Calculated properties

At the DFT (r2SCAN) level, the (C_{Si}–Hᵢ) defect complex in diamond cubic Si (Fd-3m) (charge 0, C3v symmetry, local vibrational mode: the 2nd highest of 4, a bend or wag of H across its bond to C, 2-fold degenerate) shows an isotope shift of the harmonic wavenumber (¹³C in place of ¹²C at the defect's C) of -3.3 cm-1.